First-principles data

At the r2SCAN level, CsCl-type YSb [Pm-3m] shows an average DOS within approximately ±0.2 eV of the Fermi level of 0.584 states/eV per atom.
According to MVS, Ag₃BiSe₄ [I4̄2m] (-2.4% equibiaxial strain in (001)) has an average DOS within approximately ±0.2 eV of the Fermi level of 0.443 states/eV per atom.
According to WC, Mn₂RuC₆As₆ [P3̄1m] (remark: not the ground state) has an electron effective mass m* of 0.55 m_e.
At the LDA level, fcc Ni (+1.5% biaxial strain parallel to (110), zero out-of-plane strain) shows a μ_orb of the most magnetic element of 0.048 Bohr magnetons, a strain energy of 7.723 meV per atom and a mean in-plane stress σ∥ (positive = tensile) of 8.292 GPa.